DFT results

Cu in Fm-3m, ordered alloy with Se on 1 of 16 Cu sites, neutral Cu15Se cell of symmetry Im-3m / GGA-PBEsol / mean lattice constant a (of the host's cell) 3.608 Å